DFT results

tricopper silicide (Pm-3m, no. 221) was studied in LDA (remark: doubtful: it includes the strain energy of another functional's geometry), where its ΔH_f equals -0.1 eV per atom. When Cu3Si (phase not stated) is measured, the formation enthalpy is -13.6 kJ/mol. Mg3Pt2PdGa3 (P-62m, no. 189) was studied in SevenNet-0 (machine-learned potential) (remark: doubtful: it relaxed to a cell whose proportions differ from the given one's by over 8%), where its ΔH_f equals -0.7 eV per atom. Within LDA, HfWC (P31m, no. 157) (remark: doubtful: it includes the strain energy of another functional's geometry) is found to have a ΔH_f of -0.5 eV per atom. Mn2Zr3S8 (C2/m) was studied in PET-OMat-S (machine-learned potential), where its ΔH_f equals -1.2 eV per atom. cesium nonachlorodibismuthate (P321, no. 150) was studied in MS0 (remark: doubtful: it includes the strain energy of another functional's geometry), where its ΔH_f equals -1.6 eV per atom. Within PET-OMat-S (machine-learned potential), LaPrMo4Si4C2 (I4/mmm, no. 139) is found to have a ΔH_f of -0.5 eV per atom. Within HSE, Ba3Mg4Zn2Sb6 (P31m, no. 157) (remark: doubtful: it includes the strain energy of another functional's geometry) is found to have a ΔH_f of -0.8 eV per atom. Within HSE, RuIrCu (P4/nmm, no. 129) (remark: doubtful: it includes the strain energy of another functional's geometry) is found to have a ΔH_f of 0.1 eV per atom. Ba5SrTi4O14 (Amm2) was studied in GGA-PBEsol, where its ΔH_f equals -3.1 eV per atom. Within HSE, YCuOSe (P4/nmm) is found to have a ΔH_f of -2.2 eV per atom. Within optB88-vdW, TaW2MoSe8 (Cm) (remark: doubtful: it includes the strain energy of another functional's geometry) is found to have a ΔH_f of -0.6 eV per atom. Hf3TaS2Se6 (P2/m, no. 10) was studied in HSE06+D3(BJ), where its ΔH_f equals -1.4 eV per atom. Within GGA-PBEsol, Co4Zn (I4/m) is found to have a ΔH_f of 0.0 eV per atom. ordered Ta1.5Nb0.5CoSi2 (C2, no. 5) was studied in r²SCAN, where its ΔH_f equals -0.7 eV per atom. TaNO (C2/m, no. 12) was studied in optB88-vdW (remark: doubtful: it includes the strain energy of another functional's geometry), where its ΔH_f equals -2.3 eV per atom. Within HSE, BaSb2Ga2O7 (R32, no. 155) is found to have a ΔH_f of -1.9 eV per atom.